## monoclinic hafnium(IV) oxide, Ti(Hf)-Sn(Hf) complex
hybrid DFT (HSE06) results
binding energy (positive if they attract) (Sn_Hf(0) + Ti_Hf(+1) → Sn_Hf–Ti_Hf(+1)): 0.08 eV
binding energy (positive if they attract) (Sn_Hf(0) + Ti_Hf(0) → Sn_Hf–Ti_Hf(0)): 0.04 eV
binding energy (positive if they attract) (Sn_Hf(0) + Ti_Hf(-1) → Sn_Hf–Ti_Hf(-1)): 0.05 eV
binding energy (positive if they attract) (Sn_Hf(-2) + Ti_Hf(-1) → Sn_Hf–Ti_Hf(-3)): -0.15 eV

## monoclinic ZrO2 (P21/c), Hf on Zr's site next to N on O's site
hybrid DFT (HSE06) results
remark: Hf_Zr–N_O(+5) may not be converged
binding energy (positive if they attract) (Fermi level at the host's own trapped hole's level): 0.02 eV

## diamond cubic Si (Fd-3m), Au on Si's site next to interstitial C
hybrid DFT (HSE06) results
remark: Au_Si–C_i(-1) can rearrange into a lower defect; Au_Si–C_i can rearrange into a lower defect
binding energy (positive if they attract) (Fermi level at mid-gap): 1.48 eV

## wurtzite gallium mononitride (#186), Si(Ga)-Si(Ga) complex
hybrid DFT (HSE06) results
binding energy (positive if they attract) (Si_Ga(+1) + Si_Ga(+1) → Si_Ga–Si_Ga(+2)): -0.59 eV